{"compound": "KNa2Au3P2", "space_group": "R-3m", "system": "shear strain of +4.5% between the [1-100] and [0001] directions", "method": "rev-vdW-DF2", "computed smallest direct gap [eV]": 0.516}
{"compound": "BaN6", "space_group": "Fddd", "method": "B3LYP+SOC", "computed smallest direct gap [eV]": 5.346, "shear modulus (Hill average) [GPa]": 11.88, "Young's modulus (Hill average) [GPa]": 31.44, "Poisson's ratio (Hill average)": 0.323, "longitudinal speed of sound in a polycrystal [km/s]": 3.970, "transverse speed of sound in a polycrystal [km/s]": 2.030}
{"compound": "CsKAuAs", "space_group": "P21/m", "system": "at p = 2 GPa", "method": "hybrid DFT (HSE06)", "computed smallest direct gap [eV]": 1.425}
{"compound": "IF3", "space_group": "Cmc21", "system": "at p = 4 GPa", "method": "rVV10", "computed smallest direct gap [eV]": 1.000}
{"compound": "KNaTiF6", "space_group": "P312", "method": "DD-PBE0", "computed smallest direct gap [eV]": 11.39}
{"compound": "ordered In0.25Ga0.25Al0.5N", "space_group": "P3m1", "method": "HISS", "computed smallest direct gap [eV]": 3.055}
{"compound": "AlVO4", "space_group": "F-43m", "system": "+2% biaxial strain in the (001) plane", "method": "DFT (PBEsol)", "computed smallest direct gap [eV]": 3.476}
{"compound": "SrLaAsS", "space_group": "R3m", "system": "+5.4% shear strain between [11-20] and [0001]", "method": "M06-SX", "computed smallest direct gap [eV]": 1.696}
{"compound": "YHfNO2", "space_group": "I212121", "method": "hybrid DFT (HSE06)", "computed smallest direct gap [eV]": 4.249}
{"compound": "ordered In0.5Al0.5P0.75Sb0.25", "space_group": "Cm", "system": "at the lattice parameters of In2Al2As3Sb", "method": "HLE17", "computed smallest direct gap [eV]": 0.722}
{"compound": "ZnTe", "space_group": "F-43m", "system": "+4.5% shear strain between [110] and [001]", "experiment": "unstrained ZnTe (F-43m): band gap = 2.26 eV (bulk)", "method": "hybrid DFT (HSE06)", "computed smallest direct gap [eV]": 2.060}
{"compound": "ordered Mg0.125Cd0.875S0.125Se0.875", "space_group": "P3m1", "method": "HSEsol+SOC", "computed smallest direct gap [eV]": 1.409}
{"compound": "CdInPSe", "space_group": "R3m", "system": "at the lattice parameters of CdInPS", "method": "DFT (PBEsol)", "computed smallest direct gap [eV]": 0.698}
{"compound": "SiSe2", "space_group": "Ibam", "method": "HLE17", "computed smallest direct gap [eV]": 2.667}
{"compound": "ScNiAs", "space_group": "F-43m", "system": "ε_biax = -1.5% in the (001) plane", "method": "HLE17", "computed smallest direct gap [eV]": 1.069}
{"compound": "ordered Sc0.25In0.25Al0.5N", "space_group": "P-4m2", "method": "rSCAN", "computed smallest direct gap [eV]": 2.525}